Calculated properties

We ran HSE06//r2SCAN+rVV10 on AlN(0001), with NH2 on three in four of the top Al atoms and NH3 on the rest (remark: the slab has an unscreened polarization field; a thin slab's edges, which may be those of its other face) and found that its energy of the top of the valence band relative to the vacuum level is -5.81 eV. We ran PBEsol (partly with r2SCAN force constants) + T-matrix and Boltzmann transport on Zn on C's site in 3C-SiC (F-43m) (charge +4, Zn relaxed off the site, like an interstitial beside a vacancy, no free-carrier scattering, 1e20 defects/cm³) (remark: the same calculation in r2SCAN missed its lab check on dopants that give free carriers; the defect's scattering is probably a little low; from a small supercell, whose images affect the defect strongly) and found that its mean phonon-defect scattering rate τ⁻¹ at 2 THz from the force-constant perturbation V_K alone is 0.63 ns⁻¹, its mean phonon-defect scattering rate τ⁻¹ at 3 THz from the force-constant perturbation V_K alone is 4.6 ns⁻¹, its mean phonon-defect scattering rate τ⁻¹ at 4 THz from the force-constant perturbation V_K alone is 32 ns⁻¹, its mean phonon-defect scattering rate τ⁻¹ at 6 THz from the force-constant perturbation V_K alone is 240 ns⁻¹, its mean phonon-defect scattering rate τ⁻¹ at 8 THz from the force-constant perturbation V_K alone is 150 ns⁻¹ and its mean phonon-defect scattering rate τ⁻¹ at 12 THz from the force-constant perturbation V_K alone is 140 ns⁻¹. We ran LAK on r2SCAN geometries on gallium-doped Si3Ge (P-4m2) containing 2.5×10²⁰ cm⁻³ of substitutional Ga_Ge (2.08% of that sublattice) (ordered alloy, periodic array of neutral dopants, at the undoped r2SCAN lattice, no spin-orbit coupling) (remark: not checked against measurements) and found that its depth of the Fermi level below the VBM (pristine host, same hole density, compensating jellium) is 0.143 eV. We ran scalar-relativistic r2SCAN on an isolated neutral Sn–Sb atom pair (lowest electronic state found, positive if the Sb end is positive) and found that its permanent dipole moment (PDM) at R = 0.8 Å is -0.12 D, its permanent dipole moment (PDM) at R = 0.9 Å is 0.06 D, its permanent dipole moment (PDM) at R = 1 Å is 0.19 D, its permanent dipole moment (PDM) at R = 1.1 Å is 0.26 D, its permanent dipole moment (PDM) at R = 1.2 Å is 0.21 D and its permanent dipole moment (PDM) at R = 1.3 Å is 0.11 D. When the gas-phase dissociation MoMeF2⁺ → MoMeF⁺ + F is calculated with ωB97M-V//ωB97X-D3(BJ) (remark: not checked against measurements), the 0 K dissociation energy is 4.91 eV. When Co(CH3N(CH2)CH2CH2N(CH3)CH3)Cl2* → CoCl2* + CH3N(CH2)CH2CH2N(CH3)CH3* on the Al/Co-terminated CoAl(110) surface is calculated with harmonic transition-state theory on rev-vdW-DF2 (remark: this method missed its lab check on barriers; the barrier may be too low, as DFT didn't follow the whole path), the 200 °C forward rate constant, log10(k/s⁻¹) is 5.6, the 300 °C forward rate constant, log10(k/s⁻¹) is 6.9, the 400 °C forward rate constant, log10(k/s⁻¹) is 7.9 and the log10 k_b (s⁻¹ per site, unit coverages) at 300 °C is 4.3. When the aqueous cleavage of the Ti-O bond of Ti(OH)2F-OTi(OH)3 (a cluster model of TiO2) by water (3 further explicit waters, in pure water, hydrolysis) is calculated with LC-ωPBE-D3(BJ)/SMD//B3LYP-D4 (remark: this method missed its lab check; includes the metal's uptake of water; the metal may hold too few waters; forms with a further bridge, which can be much lower, were left out), the ΔG of the reactant complex vs. separated reactants (25 °C) is 0.4 kJ mol⁻¹, the Gibbs energy of activation Δ‡G from separated reactants (titanium–oxygen bond cleavage, T = 25 °C) is 41.9 kJ mol⁻¹ and the free energy of the product complex with respect to the isolated reactants at 25 °C is 29.7 kJ mol⁻¹. When the reaction N-BCl2* + NH3 → N-BCl(NH2)* + HCl (co-reactant's ligand exchange; following N-H* + BCl3 → N-BCl2* + HCl; the grafted B is bonded to one NH of the surface) on β-Si3N4(0001) bearing 6.0 NH2 groups and 6.0 NH groups per nm² (1.50 nm² cell) is calculated with rev-vdW-DF2//r2SCAN+rVV10 (remark: r2SCAN+rVV10 missed its lab check on barriers), the energy barrier measured from the adsorbed state is 0.33 eV, the ΔE_TS with reactants at infinite separation as reference is -0.48 eV, the reverse reaction barrier relative to the adsorbed product state is 0.66 eV and the energetic span of the reaction path, desorption included (largest rise from any state to a later one) is 1.09 eV. We ran r2SCAN+rVV10 on rescaled r2SCAN geometries on an O interstitial defect in tetragonal CuAl2 (copper dialuminide) (I4/mcm, no. 140) (most stable site, O next to 4 Al, O taken from H2O with release of H2) (remark: not checked against measurements) and found that its energy of solution ΔE_sol (ZPE not included) is -1.63 eV and its energy of solution corrected for zero-point vibrations using r2SCAN frequencies is -1.86 eV. We ran r2SCAN+rVV10 on single W atom on suspended single-layer 1T-HfSe2 with one V_Se in the top face (where it lands from below) (remark: the spin state depends on the k-mesh) and found that its site-projected moment of W (Hirshfeld scheme) is 0.21 μB and its N↑ − N↓ is 2 μB. We ran DFT (r2SCAN) on the (-122) twin boundary in monoclinic HfO2 (remark: from thin grains and few k-points, so it can be tenths of an eV off; the two grains' band edges are offset, which narrows the gap) and found that its E_HO − E_VBM(bulk) is 0.04 eV and its lowest unoccupied level relative to the bulk conduction band minimum is 0.07 eV. We ran transition-state theory on r2SCAN+rVV10 (no better than guessing on published processes) on the initial uptake of MoCl5 after the inhibitor 3-hexyne (100 Pa; a layer with a one-molecule gap in each cell wherever it stays) on amorphous MoO3 slab model of molybdenum native oxide with 4.1 OH/nm² compared to an amorphous SiO2 slab with 4.1 OH/nm² (precursor at 10 Pa) (remark: this method missed its lab check on sticking probabilities; first steps on ideal surfaces, not a film's selectivity; one patch of a glass that a learned potential made; the slab has a lower form; this approach missed its lab check on selectivity; uptake on SiO2 may be too low; uptake on oxidised Mo is rough) and found that its base-10 logarithm of the oxidized-Mo-to-SiO2 uptake rate ratio at 250 °C is 0.0 and its base-10 logarithm of the oxidized-Mo-to-SiO2 uptake rate ratio at 400 °C is 0.1. When ruthenium (10-10) surface (hcp) with one hydrogen adatom in each surface cell (cut with its top layer 0.78 Å above the next, 92 Å² surface cell) is calculated with DFT (r2SCAN) (remark: not checked against measurements), the k∥-conserving fraction of electron reflection is 0.87 and the proportion of electrons scattered into another band on reflection is 0.52. When the gas-phase dissociative ionization e⁻ + ZnEt(SiMe3) → ZnEt⁺ + SiMe3 + 2 e⁻ is calculated with ωB97M-V//ωB97X-D3(BJ) (remark: not checked against measurements), the minimum energy thermochemically required for the reaction at 0 K is 9.88 eV. We ran r2SCAN+rVV10//rev-vdW-DF2 on HCN* → CH* + N* on the Mo/N-terminated β-Mo2N(001) surface (remark: not checked against measurements) and found that its energy change of the surface reaction, each species adsorbed on its own is -0.91 eV. When a slab model of the orthorhombic Pca21 Hf0.5Zr0.5O2 (100) surface (free-standing, 6 cation layers) (polar axis c, Hf and Zr in alternate planes, with 1 × (O replaced by NH) on each face per 26 Å² cell) is calculated with r2SCAN+rVV10 (remark: not checked against measurements; sensitive to the arrangement of H; the k-mesh can miss a band edge), the IP of the P+ surface is 5.54 eV, the ionization energy of the negative polar surface is 5.75 eV, the electron affinity (positive polarization face) is 2.52 eV, the electron affinity χ of the negatively poled surface is 2.73 eV and the calculated energy band gap (counting any surface states) is 3.0 eV.